Calculated properties

Calculations on YScLu4Ta2O14 (C2/m) with SevenNet-l3i5 (machine-learned potential) (remark: doubtful: the cell and its end members may not have kept one structure) yield an energy of mixing from YLu2TaO7 and ScLu2TaO7 in the Cmcm structure of -3.295 meV/atom.